First-principles data

| compound | space group | case | theory | remark | result |
|---|---|---|---|---|---|
| awaruite (FeNi3) | - | - | PBEsol+DMFT at 600 K with a fixed double counting, paramagnetic | - | Eg (DMFT, paramagnetic) 0.0 eV; maximum DMFT instantaneous local moment √⟨m_z²⟩ 2.78 μ_B; DMFT persistent local moment 2.56 μ_B |
| Tl3S2 | P2_1/m | start: r²SCAN | derived from DFT (r2SCAN) | - | Eg (r2SCAN starting point of G0W0) 0.87 eV |
| SnV2O7 | Pa-3 | - | r2SCAN | - | shear modulus μ 32 GPa; Young's modulus 83 GPa |
| ZnMoN2 | P6_3mc | - | r2SCAN | - | E_form -0.42 eV per atom |
| Sc2SnSe | R-3m | - | r2SCAN | - | net magnetic moment μ 0.00 μB/atom |
| Ba2PaBi3 | Fddd | - | r2SCAN | - | calculated bandgap 0.86 eV |
| CuSbTe | Pbcn | (0 1 1) slab | r2SCAN | - | γ_surf 0.35 J m-2 |
| CuGaSnS4 | I-4 | - | r2SCAN+rVV10 | - | calculated density 4.19 g/cm^3; signed distance to the hull of all other phases (positive above) 39 meV atom⁻¹; cohesion energy 3.87 eV per atom |
| IrSbTe | P213 | - | r2SCAN | - | shear modulus μ 89 GPa; Young's modulus 218 GPa |
| SrAsF5 | Pbcm | - | r2SCAN | - | volume 14.8 Å³ per atom |
| LiAu3In | Cm | - | r2SCAN | - | E_form -0.37 eV per atom |
| Ba8Y4CuMo3O24 | I4/m | - | r2SCAN+U+rVV10 | - | E_form -3.00 eV per atom |
| Sc3TiN4 | Cmmm | - | r2SCAN | - | volume 10.8 Å³ per atom |
| LaPt6B2 | P6/mmm | - | the RPA on the bulk modulus (on r2SCAN's orbitals) | - | bulk modulus K calculated within the RPA 192 GPa |
| orthorhombic Ti2NbAl | - | (0 1 0) slab | r2SCAN | - | γ_surf 2.19 J m-2 |
| Cu2ZnGeTeS3 | Cm | (0 0 1) slab | r2SCAN | - | γ_surf 0.42 J m-2 |
| Mg4Mo2O9 | C2/c | - | r2SCAN+U | - | shear modulus μ 72 GPa; Young's modulus 188 GPa |
| Ru3Al2Ge4 | Cmcm | - | r2SCAN | - | calculated density 7.91 g/cm^3; signed distance to the hull of all other phases (positive above) 110 meV atom⁻¹; cohesion energy 4.95 eV per atom; electronic density of states at the Fermi level N(EF) 0.36 per eV per atom |
| SrZnSi | P6_3/mmc | - | r2SCAN+rVV10 | - | E_form -0.52 eV per atom |
| PdCrSbO6 | P4_2nm | - | derived from the RPA on the spins' coupling (on r2SCAN+U's orbitals) | too small to rank the orders | RPA energy of the ferromagnetic state relative to the most stable antiparallel order 3 meV per magnetic atom |
| Sc6SbSe5 | C2/m | (1 3 1) slab | r2SCAN | - | work function 3.03 eV |
| Li3AlH6 | R-3 | (11-20) slab | r2SCAN | may be polar | γ_surf 0.96 J m-2 |
| Mg2O(SO4) | C2/m | - | r2SCAN | - | E_form -2.29 eV per atom |
| CaMgO2 | Pmmn | - | r2SCAN | - | net magnetic moment μ 0.00 μB/atom |
| CsCu2P | I4_1/amd | - | r2SCAN+rVV10 | - | bulk modulus B0 38 GPa |
| KAl2(PO4)2F·4H2O | Pba2 | - | GW (G₀W₀@r2SCAN) | - | calculated bandgap 8.90 eV |
| Nb4V2Si5 | Ibam | (211) surface | r2SCAN | - | work function 4.04 eV |
| MgTi5Ga3 | P6_3/mcm | - | r2SCAN | - | E_form -0.41 eV per atom |
| NbNi4As2 | P4_2/mnm | - | r2SCAN | - | calculated density 8.93 g/cm^3; signed distance to the hull of all other phases (positive above) 24 meV atom⁻¹; cohesion energy 4.74 eV per atom; electronic density of states at the Fermi level N(EF) 0.74 per eV per atom |
| HfMnGe | P-62m | (11-21) slab | r2SCAN | - | γ_surf 1.79 J m-2 |
| Fe2TeO6 | P4_2/mnm | - | r2SCAN+U | - | calculated density 5.72 g/cm^3 |
| ZrSi2O6 | C2/c | - | diffusion Monte Carlo on cohesion (with LDA's fixed nodes) | - | E_coh (DMC) 6.82 eV per atom |